With r2SCAN meta-GGA, we obtain for IrRhGe2 (space group P2_1/m) an interband ε2 (3 eV) of 13 and an interband ε2 (5 eV) of 12.